## W (Im-3m, no. 229), step running along the [1-11] direction on the (110) facet, 12-fold coordinated W atom (neighbors within 3.28 Å) on the stepped (5 4 -1) surface with 11.6 Å wide terraces and unreconstructed single-layer steps
GGA-PBEsol results
outward relaxation perpendicular to the vicinal surface relative to the bulk-terminated position: 0.06 angstrom
average change from bulk in the lengths of bonds to neighboring atoms: -0.2 %
mean energy of the filled d states (E_F set to zero): -2.61 eV

## Mo substituting for Al at the Σ5 (310)[001] symmetric tilt grain boundary in CsCl-type RuAl, one solute atom per 0.84 nm²
GGA-PBEsol results
remark: not checked against measurements
impurity segregation energy at the most favourable site with respect to a substitutional lattice site in bulk RuAl (negative = exothermic): 0.36 eV

## substrate-free Hf0.5Zr0.5O2 film with a thickness of 6 cation layers, cut parallel to the (001) plane of the polar Pca21 crystal, H2O coverage of 3 per 26 Å² on each side, polar axis along [001], Hf and Zr on alternating planes, faces identified by the as-cut polarization
PBEsol on r²SCAN+rVV10 geometries results
remark: not checked against measurements; the film left that phase as it relaxed, and what it became depends on the search; some molecules are loosely bound and turn easily; sensitive to the arrangement of H
vacuum level of the positively polarized surface relative to the negatively polarized surface: 0.29 eV

## O-site N dopant in amorphous InGaZnO (In/Ga/Zn = 2/3/1), site average
HSE06 hybrid DFT results
remark: a learned potential made the glass; not checked against measurements, and a related check on crystals missed; a single hole may be bound too weakly
(0/1+) thermodynamic transition level below the conduction band edge: 0.88 eV
(1-/0) thermodynamic transition level below the conduction band edge: 1.17 eV
(0/1+) thermodynamic transition level above the valence band edge: 1.77 eV
(1-/0) thermodynamic transition level above the valence band edge: 1.47 eV

## otherwise clean Si0.5Ge0.5(001)-2×1, strained to the lattice of Si (−2.0%), reaction PH* → P* + H* (decomposition of an adsorbed fragment; the group's H moves to a surface Si atom that is two bonds from its site) bridging the two atoms of one dimer (Si and Si), 2.36 nm² cell
transition-state theory on rev-vdW-DF2//r²SCAN+rVV10 results
remark: r2SCAN+rVV10 missed its lab check on barriers; one random arrangement of the alloy; the path was followed in a higher electronic state
base-10 logarithm of the barrier-crossing rate constant in s⁻¹ at 400 °C: 6.1
base-10 logarithm of the barrier-crossing rate constant in s⁻¹ at 600 °C: 7.7
base-10 logarithm of the barrier-crossing rate constant in s⁻¹ at 800 °C: 8.7
base-10 logarithm of the barrier-crossing rate constant in s⁻¹ at 1000 °C: 9.3

## gas-phase EI fragmentation pathway GeF4 + e⁻ → GeF3 + F⁺ + 2e⁻
CCSD(T)//ωB97X-D3(BJ) results
remark: not checked against measurements
0 K thermochemical limit for the reaction: 22.76 eV

## SiH2OCH(CH2N(CH3)2)(CH3) adsorbed on Ni/Si-terminated NiSi(010) (axes b < a < c)
optB88-vdW//rev-vdW-DF2 results
remark: the same calculation in rev-vdW-DF2 missed its lab check
ΔE_f (references: CH4(g), NH3(g), H2O(g), SiH4(g), H2(g)): 1.90 eV

## aqueous-phase Ti–O bond scission by HF + H3O⁺ in the TiO2 model cluster Ti(OH)2F-OTi(OH)3, 3 additional explicit water molecules, 1 M preassociated etchant, incoming ligand binds to the metal first
ωB97M-V/SMD//B3LYP-D4 results
remark: this method missed its lab check; the vibrations don't confirm a saddle; includes the metal's uptake of water; the metal may hold too few waters; forms with a further bridge, which can be much lower, were left out
electronic energy of the first transition structure (Ti–F formation accompanied by 2 H transfers) measured from the reactants at infinite separation: -47.1 kJ mol⁻¹